Computed values

At the HSE06+D3 level, SrCu2GeS4 [I-42m] shows a magnetic moment per atom of 0.00 μB per atom. At the DFT-r2SCAN level, Fe14Ru4IrGa4Te4 [P4/mmm] shows a magnetic moment per atom of 1.61 μB per atom.